free-standing (111) slab of nonpolar orthorhombic (Pbcn) ZrO2 with 5 cation layers, indexed on a 5.0 × 5.6 × 5.2 Å cell, with 2 × (O replaced by 2 F) on each face per 48 Å² cell by r2SCAN+rVV10 (remark: not checked against measurements; the Pbcn crystal isn't quite a minimum) -> mean cation q_Bader (cation layer 1 from the surface, two-face average) 2.71 e, mean cation q_Bader (cation layer 2 from the surface, two-face average) 2.69 e, mean cation q_Bader (cation layer 3 from the surface, two-face average) 2.69 e
Pca2_1 HfO2 (111) slab in vacuum (6 cation layers), polar axis c, bare by r2SCAN+rVV10 (remark: not checked against measurements) -> mean cation q_Bader (cation layer 1 from the +P face) 2.63 e, mean cation q_Bader (cation layer 2 from the +P face) 2.66 e, mean cation q_Bader (cation layer 3 from the +P face) 2.66 e, mean cation q_Bader (cation layer 4 from the +P face) 2.66 e, mean cation q_Bader (cation layer 5 from the +P face) 2.67 e, mean cation q_Bader (cation layer 6 from the +P face) 2.64 e
a free-standing (111) film of 5 cation layers cut from polar orthorhombic (Pca21) Hf0.5Zr0.5O2, polar axis c, Hf and Zr in alternate planes, with 1 HCl taken up on each face per 45 Å² cell by r2SCAN+rVV10 (remark: not checked against measurements) -> mean cation q_Bader (cation layer 1 from the +P face) 2.65 e, mean cation q_Bader (cation layer 2 from the +P face) 2.67 e, mean cation q_Bader (cation layer 3 from the +P face) 2.67 e, mean cation q_Bader (cation layer 4 from the +P face) 2.67 e, mean cation q_Bader (cation layer 5 from the +P face) 2.65 e